Q: What does band alignment in G0W0 (on r²SCAN's bands) give for the (10-14) surface of CaPb(BO3)2 (R-3)?
A: The ionization energy (G0W0) is 8.46 eV and the G0W0 electron affinity of the most stable surface is 4.06 eV.

Task: estimate the r2SCAN result for Cs2Pt3CdTl4 (P63/mmc).
Answer: volume per atom 30.4 A^3/atom